Within DFT-HSE06, triclinic ordered Al1.25Ga0.75GeO5 [P1] (remark: doubtful: it includes the strain energy of another functional's geometry) is found to have an E_mix (ref. Ga2GeO5 and Al2GeO5, both Pnnm) of 2.695 meV per atom.